DFT results

Calculations on the gas-phase reaction Al(N(CH3)2)2Br → Al(N(CH3)2)Br + N(CH3)2 with r²SCAN+rVV10//PBE0-D3(BJ) (remark: not checked against measurements) yield a ΔH_298K of reaction of 345.7 kJ/mol. With r²SCAN + spin-orbit coupling + Boltzmann transport with a constant mean free path, we obtain for SrSn3 (space group R-3m) (r2SCAN-optimized geometry) (remark: the same calculation in r2SCAN missed its lab check) a normal Hall coefficient at 295 K (low field along a, negative for n-type conduction) of 6.90 ×10⁻¹⁰ m³/C, an ordinary Hall coefficient R_0 in the low-field limit (T = 295 K, H ∥ c, negative for electrons) of 4.24 ×10⁻¹⁰ m³/C and an ordinary R_H at 295 K (low-field limit, directional average, negative if electron-like) of 6.01 ×10⁻¹⁰ m³/C. Calculations on the reaction HfH* + 3 F* → Hf vacancy + HfHF3(g) at a top Hf atom (originally bonded to already come out onto the surface, 6.3 Å from its site, and has 6 F) on fluorinated (-111) facet of m-HfO2 carrying 18.3 F per square nanometre (surface: rebuilt, cell area: 1.31 nm²) with HSE06-D3(BJ)//r²SCAN+rVV10 (remark: not checked against measurements; the surface has many rebuilt forms, and lower ones may exist; the surface is metastable, as it has a lower form) yield an E_des of the etch product of 2.51 eV. With r²SCAN, we obtain for wurtzite AlN with La on 16.7% of the cation sites ((0001) film at +3% biaxial strain, one quasi-random Al40La8N48 cell, single domain) (remark: not checked against measurements) an elastic constant C11 of 248 GPa, an elastic constant C12 of 95 GPa, an elastic constant C13 of 96 GPa, an elastic constant C33 of 263 GPa and an elastic constant C44 of 88 GPa.